Simulation summary

| Crystal | Case | Theory | Remark | Result |
|---|---|---|---|---|
| β-phase Si3N4 (0001) surface functionalized with NH2 at 6.0 groups/nm² and NH at 6.0 groups/nm² | etch step (*N)2(*NH)SiBr + HF(g) + H2O(g) → (*N)2SiBrF···*NH2 + H2O(g) (HF adding across the Si-N back bond (to *NH), with H2O as the proton's relay), 1.50 nm² surface cell | RPBE//r²SCAN+rVV10 | not checked against measurements | E_coads (both molecules before reaction, negative when bound) -0.49 eV |
| hydroxylated monoclinic HfO2(-111), with 2.3 terminal OH and 2.3 bridging OH per nm² | band of the bend of OH bonded to Hf (3 modes per cell), 1.3 nm² cell | rev-vdW-DF2 | such values missed their lab check in r2SCAN+rVV10 | intensity-weighted mean harmonic frequency 681 cm-1 |
| cubic AlAs | - | HSE06 (partly with r²SCAN force constants) + Boltzmann transport (3- and 4-phonon and isotope scattering) | only informally compared with measurements | κL (300 K, boundary MFP 20 nm) 9.55 W/m·K; κL (300 K, boundary MFP 100 nm) 27.6 W/m·K; κL (300 K, boundary MFP 1000 nm) 68.2 W/m·K |
| CH3N(ads) on HfSi(210) (Si-term., b < c < a) | - | rev-vdW-DF2 | - | closest N(ads)–Si(surf) contact 1.80 Å; closest N(ads)–Hf(surf) contact 2.20 Å; intramolecular C–H bond length of the adsorbed species 1.10 Å; intramolecular C–N bond length of the adsorbed species 1.48 Å |